DFT results

compound & space group & system & functional & remark & result \\
\hline
molybdenum-doped 2H-WSe$_2$ (P63/mmc) at a doping level of 6.7×10²⁰ atoms/cm³ (4.17% W-site substitution) & - & layered bulk crystal, periodic neutral dopants, pristine r2SCAN+rVV10 cell, no SOC & HSE06 on r2SCAN+rVV10 geometries & not checked against measurements & number of itinerant carriers in the host bands per dopant 0.00; calculated energy gap of the pure host crystal 1.497 eV; calculated HOMO–LUMO gap of the doped supercell over the sampled k-points 1.489 eV \\
Ruddlesden-Popper Sr5Ti4O13 & - & (001) film clamped to the lattice of LaNiO3, space group Ccce, the ideal Ruddlesden-Popper cell's axes a ≤ b & r2SCAN+rVV10 & not checked against measurements & a 3.806 Å; b 3.806 Å; lattice constant c 36.531 Å; cell volume divided by the number of formula units 264.55 Å3; mean interoctahedral B–X–B bond angle 171.4 ° \\
Rh in place of one Si atom 1.9 Å below the Si-terminated NbSi2(10-12) surface & - & - & rev-vdW-DF2 & - & vertical position of Rh above the clean surface's outermost atoms -1.85 Å; deviation of the rhodium atom from the regular lattice position 0.09 Å; r(Rh–nearest Si) 2.48 Å; r(Rh–nearest Nb) 2.64 Å; q$_{Bader}$(Rh) -0.93 e; maximum displacement of the host atoms 0.14 Å \\
α-cristobalite SiO2(101) with 4.9 single silanols per nm² & - & reaction O-WF5* + H2Se → O-WF4(SeH)* + HF (co-reactant's ligand exchange; following O-H* + WF6 → O-WF5* + HF; the grafted W is bonded to one O of the surface), 1.63 nm² cell & HSE06-D3(BJ)//r2SCAN+rVV10 with a ωB97M-V cluster correction & not checked against measurements & reactant E$_{ad}$ (negative for exothermic adsorption) -0.42 eV; reaction energy with reactants and products at infinite separation 0.69 eV; reaction energy from isolated reactants to adsorbed products (before desorption) 0.24 eV; energy cost of releasing the product molecule from the surface into the gas phase 0.45 eV \\
monoclinic HfO2 & P21/c & Al on Hf's site next to Al on Hf's site, net spin 1 μB at charge -1 and 0 μB at charge -2, in a metastable form at charge -2 & hybrid DFT (HSE06) & one charge is never the lowest (negative U); such values missed their lab check & relaxation energy in charge state -2, from the equilibrium geometry of charge state -1 1.94 eV \\
a single Sn adatom on Si(100)-(2×1), with one Cl on each dimer atom & - & - & r2SCAN+rVV10 & this method missed its lab check on barriers; the adatom is metastable, as it's lower once it enters or rearranges the surface; may depend on the cell and k-mesh & E$_d$ (hopping, easiest direction) 0.700 eV; activation energy for adatom hopping in the second easiest direction 0.751 eV \\
chd adsorbed on Mo(110) precovered with 1.7 PhEt per nm² & - & 1.75 nm² cell, PhEt: ethylbenzene, chd: 1,3-cyclohexadiene & rev-vdW-DF2 & the search may have missed a lower arrangement of the layer & nearest surface Mo distance from adsorbate C 2.13 Å; nearest surface Mo distance from adsorbate H 1.97 Å; maximum C–C bond distance in the adsorbate 1.53 Å; adsorbate C–H bond length 1.17 Å \\
amorphous In-Zn oxide (In:Zn = 1:2) & - & Zn atom (bonded to 5 O; 3.84 Å from the defect) at an O vacancy (charge 0; the missing O was bonded to 2 In and 2 Zn; nearest metals Zn at 1.7 Å, In at 2.1 Å, In at 2.1 Å, Zn at 2.7 Å and Zn at 3.3 Å) & DFT (r2SCAN) & not checked against measurements; a learned potential made the glass; it may ionize in a larger cell; with the core hole its sign may differ & Zn 1s binding energy shift without final-state effects, relative to the Zn average in the defect-free film -0.26 eV; initial-state chemical shift of the Zn 1s XPS binding energy from the same atom's defect-free value -0.03 eV \\
surface-bound NO on the (100) facet of iridium & - & slab area 1.19 × 10⁻¹⁴ cm² per cell & r2SCAN+rVV10//rev-vdW-DF2 & - & mean energy of adsorption per adsorbed species at 11.8 nm⁻² (more negative = stronger binding, zero = unbound) -2.47 eV; mean energy of adsorption per adsorbed species at 13.4 nm⁻² (more negative = stronger binding, zero = unbound) -2.37 eV \\
alpha-AlF$_3$ (01$\bar{1}$2), 6-fold coordinated site & - & reaction Al* + 3 F* + Hhfac(g) → Al vacancy + AlF2(hfac)(g) + HF(g) at a top Al atom (originally bonded to 6 F), periodic surface cell, 1.92 nm² in area & ωB97M-V//r2SCAN+rVV10 & r2SCAN+rVV10 missed its lab check on which materials etch & ΔE$_{rxn}$ per atom removed (overall reaction) 4.59 eV \\
α-Al$_2$O$_3$ & R$\bar{3}$c, no. 167 & Co$_\text{Al}$ center, net charge -2, spin quantum number 1, approx. C3 local symmetry & PBEsol on HSE06 geometries & - & combined contribution of all aluminum atoms to the net spin magnetisation 0.00 electrons; combined contribution of all cobalt atoms to the net spin magnetisation 1.83 electrons; combined contribution of all oxygen atoms to the net spin magnetisation 0.18 electrons \\
amorphous In-Ga-Zn oxide (In:Ga:Zn = 1:3:2) & - & O atom (neighbours Ga at 1.82 Å (which has 4 O), Ga at 1.88 Å (4 O), Zn at 1.96 Å (3 O); 2.97 Å from the defect) at an O vacancy (charge 0; the missing O was bonded to 1 In and 2 Zn; nearest metals Zn at 1.8 Å, In at 1.8 Å, Zn at 1.8 Å, In at 3.4 Å and In at 3.4 Å) & DFT (r2SCAN) & not checked against measurements; a learned potential made the glass; with the core hole its sign may differ & O 1s binding energy shift without final-state effects, relative to the O average in the defect-free film 0.17 eV; initial-state chemical shift of the O 1s XPS binding energy from the same atom's defect-free value 0.23 eV \\
K atom inserted into amorphous Cu$_{50}$Zr$_{50}$ & - & relaxed from the largest voids, site-averaged & PBEsol on r2SCAN geometries & not checked against measurements; a learned potential made the glass & incorporation energy with respect to bulk K 3.68 eV; solution energy at the transition state of the lowest-barrier hop (bulk K reference) 4.57 eV \\
amorphous mixed oxide of indium, gallium and zinc in the atomic proportions 1:1:4 & - & Zn atom (bonded to 4 O; 3.70 Å from the defect) at an O vacancy holding one H (charge +1; as H on metal; the missing O was bonded to 1 Ga and 2 Zn; nearest metals Ga at 1.8 Å, Zn at 2.1 Å, Zn at 2.8 Å, Zn at 3.2 Å and Zn at 3.3 Å) & DFT (r2SCAN) & such values missed their lab check; a learned potential made the glass & electric quadrupole interaction constant C_Q(⁶⁷Zn) -17.2 MHz; η$_Q$ 0.56 \\
gas-phase dissociation CrCp(OH)⁺ → CrCp + OH⁺ & - & - & ωB97M-V//ωB97X-D3(BJ) & not checked against measurements & dissociation energy (T = 0 K) 10.87 eV \\
Cu in place of one Ru atom in the top plane of the Ru(10-11) surface & - & - & r2SCAN+rVV10 on rescaled rev-vdW-DF2 geometries & the same calculation in rev-vdW-DF2 missed its lab check on pure metals & E$_{sub}$ (Cu replacing Ru, solid Cu and Ru as references) -0.14 eV; energy of segregation from the corresponding site 4.4 Å deep to this site (negative if favorable) -1.02 eV \\
planar-constrained hexagonal h-ZnO with 25% of the cations replaced by Be & - & Zn$_{36}$Be$_{12}$O$_{48}$ SQS supercell, one configuration, coherent with wurtzite (0001) at -2% biaxial strain & r2SCAN+rVV10 & not checked against measurements & total energy difference with respect to the wurtzite-phase film 292.0 meV per formula unit \\
amorphous Ga-Zn oxide (Ga:Zn = 1:1) & - & Ga atom (bonded to 4 O; 2.98 Å from the defect) at an O vacancy (charge +2; the missing O was bonded to 2 Ga and 1 Zn; nearest metals Ga at 3.0 Å, Zn at 3.0 Å, Ga at 3.0 Å, Ga at 3.0 Å and Ga at 3.7 Å) & DFT (r2SCAN) & such values missed their lab check; a learned potential made the glass; includes a lasting rearrangement of the glass & ⁷¹Ga NMR quadrupolar coupling parameter C_Q 15.9 MHz; η$_Q$ 0.38 \\
HfS$_2$:Nb (space group P-3m1) with Nb substituting 2.08% of Hf, [Nb_Hf] = 3.1×10²⁰ cm⁻³ & - & bulk layered crystal, periodic array of neutral dopants, at the undoped r2SCAN+rVV10 lattice, site symmetry 2/m, no spin-orbit coupling & TASK on r2SCAN+rVV10 geometries & not checked against measurements; another form is close in energy, and other methods may prefer it & calculated mean E − E$_{VBM}$ of the second-lowest majority-spin Nb d level in the gap 1.54 eV; calculated bottom of the second-lowest majority-spin Nb d level in the gap (above the valence band edge) 1.44 eV; calculated top of the second-lowest majority-spin Nb d level in the gap (above the valence band edge) 1.59 eV; second-lowest majority-spin Nb-d gap level occupancy 0.0 %; share on Nb of the second-lowest majority-spin Nb d level in the gap 62 % \\
clean Cu$_2$O(111) & - & C atom (in C2H5; bonded to 2 H and C, and to O of the surface) of reacted AlEt3 (split into C4H10Al (on Cu and O) and C2H5O (with O from the slab, with no bond to the surface)), adsorbed at an areal density of 0.81/nm² & r2SCAN+rVV10 & another termination may be more stable; the surface is metastable, as it has a lower form; other products may be lower & length of the C–H bond 1.10 Å; C-C bond distance 1.51 Å; r(C_ads–O_surf) 1.44 Å; height z (z = 0 at the top heavy atom of the adsorbate-free surface) 2.2 Å \\
lithium in place of an molybdenum atom in amorphous MoN & - & average over sites & PBEsol on r2SCAN geometries & not checked against measurements; a learned potential made the glass & substitutional defect formation energy (bulk Li and bulk Mo reservoirs) -0.06 eV \\
surface reaction AlH(ads) → Al(ads) + H(ads) on Ni(111) & - & - & r2SCAN+rVV10//rev-vdW-DF2 & this method puts whole depositions too far uphill & ΔE$_{rxn}$ (species adsorbed separately) -0.08 eV \\
hexagonal GaN & P6$_3$mc, no. 186 & decohesion at a (10$\bar{1}$0) layer of interstitial hydrogen atoms, wurtzite phase, H areal density 6.04 nm⁻², i.e. 1 per in-plane primitive cell, no net charge, cleavage between atomic layers separated by 1.84 Å, mixed Ga/N termination on each side & DFT (r2SCAN) & - & rigid decohesion energy at an opening of 0.25 Å 0.260 J/m²; rigid decohesion energy at an opening of 0.45 Å 0.642 J/m²; rigid decohesion energy at an opening of 0.65 Å 1.025 J/m²; rigid decohesion energy at an opening of 0.9 Å 1.385 J/m²; rigid decohesion energy at an opening of 1.4 Å 1.602 J/m²; rigid decohesion energy at an opening of 2.2 Å 1.649 J/m² \\
amorphous mixed oxide of indium, gallium and zinc in the atomic proportions 10:1:1 & - & Ga atom (bonded to 4 O at 1.80 to 1.90 Å), non-defective cell, melt-quench realization 6 & r2SCAN with semicore states & such values missed their lab check; a learned potential made the glass; the sign means little, as η is near 1 & ⁷¹Ga NMR quadrupolar coupling parameter C_Q 12.9 MHz \\
ZnF2(110) & - & reaction Zn* + 2 F* + 2 Hdmae(g) → Zn vacancy + Zn(dmae)2(g) + 2 HF(g) (dmae = 2-dimethylaminoethoxide) at a top Zn atom (originally bonded to 5 F), 1.65 nm² cell & HSE06-D3(BJ)//r2SCAN+rVV10 & r2SCAN+rVV10 missed its lab check on which materials etch & ΔE$_{rxn}$ per atom removed (overall reaction) 3.25 eV \\
glassy SiO_x at x = 1.5 (Si$_{44}$O$_{66}$ structural model) & - & reaction Si-Si + H2 → Si-H + H-Si of one molecule with one Si-Si bond, bond length 2.34 Å at one typical site, Si under attack bonded to 2 O and 2 Si, leaving Si to 4 Si, inclined 96°, 97° and 104° to the bond & r2SCAN+rVV10 & this method missed its lab check on reaction energies; the glass is a bond-switching model & ΔG$_{rxn}$ (25 °C, each gas at 1 bar) 0.99 eV; ΔG$_{rxn}$ (400 °C, each gas at 1 bar) 1.48 eV; ΔG$_{rxn}$ (900 °C, each gas at 1 bar) 2.14 eV \\
cubic Cu & Fm$\bar{3}$m, no. 225 & (100) cleavage with Ge replacing Cu atoms at the fracture plane, 3.92 Ge atoms/nm² (1 per 4 primitive surface cells), charge-neutral supercell, cleaved between atomic layers 1.79 Å apart & PBEsol on rescaled r2SCAN geometries & the same calculation in r2SCAN missed its lab check & relaxed ΔW$_{sep}$ per Ge atom (bulk-to-surface E$_{seg}$, negative if embrittling) -0.71 eV; relaxed (W$_{sep}$ − W$_{sep}$,pure)/W$_{sep}$,pure -12.3 % \\
Si–N bond cleavage in Si(OH)$_3$-N(CH$_3$)SiH$_3$ (a cluster model of SiCN) by HF together with H$_3$O⁺ in aqueous solution & - & 3 additional explicit water molecules, 1 M preassociated etchant, associative pathway & ωB97M-V/C-PCM//B3LYP-D4 & this method missed its lab check; the change with temperature is unreliable; ωB97M-V's Si-N barriers are far below those from measured etch rates & common logarithm of the transition-state theory (TST) rate per bond per second with 1 molar pre-associated etchant at 80 °C 8.2 \\
pristine Al(111) & - & band of the rock of CH3 bonded to C (4 modes per cell) at the reacting site after the step Ru(dmbd)(CO)3 → Ru(dmbd)(CO)2* + CO* (dmbd = 2,3-dimethylbutadiene), computational cell 1.1 nm² in area & rev-vdW-DF2 & such values missed their lab check in r2SCAN+rVV10; the product may have lower forms & intensity-weighted mean harmonic frequency 993 cm^-1 \\
Ge at the Cu(111)/α-quartz SiO$_2$(0001) coincidence interface with O-terminated SiO$_2$ & - & solute at the most compressed of the Cu sites, 0.66 nm² of interface per solute, matching 4:1 surface unit cells, rotated 0°, SiO$_2$ at 2.8% and 2.8% strain & DFT (r2SCAN) & not checked against measurements; an idealized interface, with no sites tried inside the SiO2 & solute segregation energy, referenced to a substitutional site in bulk Cu (negative values favour segregation) 0.13 eV \\
zircon-type HfSiO$_4$ & - & Co$_\text{Hf}$ center, total magnetic moment 3 μB for q = -2 and 2 μB for q = -3 & DFT (r2SCAN) & such values missed their lab check & relaxation energy in charge state -2, from the equilibrium geometry of charge state -3 1.05 eV; Huang–Rhys S of the final charge state -2 after a vertical transition at the geometry of charge state -3 28; ħω_eff, charge state q = -2, along the -2/-3 configuration coordinate 29 meV; ħω_eff, charge state q = -3, along the -2/-3 configuration coordinate 24 meV; spectral width of the emission at T = 0 K (h⁺ capture, initial q = -3) 0.54 eV \\
amorphous In-Ga-Zn oxide (In:Ga:Zn = 1:1:2) & - & O atom (bonded to 2 In, 1 Ga and 1 Zn at 1.91 to 2.17 Å), defect-free, quenched sample 7 & LAK on r2SCAN geometries & such values missed their lab check; a learned potential made the glass & oxygen-17 quadrupolar coupling C_Q -0.92 MHz \\